[r2SCAN with semicore states] amorphous Ga-Zn oxide (Ga:Zn = 1:5), Ga atom (bonded to 4 O at 1.82 to 1.88 Å) (the lower in coupling of 2 such), defect-free, quenched sample 7 (remark: such values missed their lab check; a learned potential made the glass): quadrupole coupling C_Q of ⁷¹Ga = 10.5 MHz
[LAK on r2SCAN geometries] amorphous gallium-zinc oxide (2:1 Ga:Zn), Ga atom (bonded to 4 O; 2.52 Å from the defect) at an O vacancy (charge +2; the missing O was bonded to 2 Ga and 1 Zn; nearest metals Ga at 2.3 Å, Ga at 2.5 Å, Ga at 2.6 Å, Zn at 3.1 Å and Ga at 3.4 Å) (remark: such values missed their lab check; a learned potential made the glass): quadrupole coupling C_Q of ⁷¹Ga = -11.3 MHz
[LAK on r2SCAN geometries] amorphous-phase InGaZnO4, Ga atom (bonded to 4 O; 3.45 Å from the defect) at an O vacancy holding one H (charge -1; as H on metal; the missing O was bonded to 2 Ga and 1 Zn; nearest metals Ga at 1.5 Å, Ga at 1.5 Å, Zn at 2.0 Å, Zn at 3.8 Å and In at 3.8 Å) (remark: such values missed their lab check; a learned potential made the glass; metals trap two of the electrons, and in HSE06 such forms are almost never as stable as charge +1): quadrupole coupling C_Q of ⁷¹Ga = 10.4 MHz
[HSE06 on r2SCAN geometries] amorphous indium-gallium oxide (1:2 In:Ga), Ga atom (bonded to 4 O; to 5 O without the defect; 2.33 Å from the defect) at an O vacancy holding one H (charge +1; as H on metal; the missing O was bonded to 1 In and 2 Ga; nearest metals Ga at 1.9 Å, In at 2.2 Å, Ga at 2.3 Å, Ga at 3.1 Å and Ga at 3.7 Å) (remark: such values missed their lab check; a learned potential made the glass): quadrupole coupling C_Q of ⁷¹Ga = 30.1 MHz